We ran RPBE at r2SCAN's lattice on a P-for-O substitution (P<sub>O</sub>) in corundum (alumina) (charge +1, C1 symmetry, atom: the defect's P, with 1 O and 3 Al as neighbours) and found that its Einstein frequency along the stiffest axis (all other atoms fixed) is 594 cm⁻¹.